Computed values

compound	space group	system	theory	result
Co6CuAu	P2/m	-	PBEsol+DMFT	computed bandgap energy 0.00 eV
PtCu5TaTi	Pmm2, orthorhombic	(001) biaxial strain, ε = -1.2%	HISS	density of states N(E) averaged over approximately EF ± 0.2 eV 0.469 states/eV per atom
WMo2Ni	P4/mmm	-	GGA-PBEsol	density of states N(E) averaged over approximately EF ± 0.2 eV 0.797 states/eV per atom; mean Fermi speed 5.270 10⁵ m/s; polycrystalline shear modulus in the Voigt-Reuss-Hill approximation 86.13 GPa; Hill-averaged Young's modulus 233.9 GPa; C11 321.9 GPa; C12 248.5 GPa
Sn2HfTe6	C2/m, monoclinic	-1% uniaxial strain parallel to [001]	r²SCAN+D3(BJ)	unit-cell parameter a 15.17 Å; lattice parameter b 3.994 Å; length of lattice vector c 9.814 Å; mass per unit volume 6.782 g/cm³; nearest-neighbor distance averaged over all atoms 2.899 Å; minimum first-shell coordination distance d_min of Sn 2.920 Å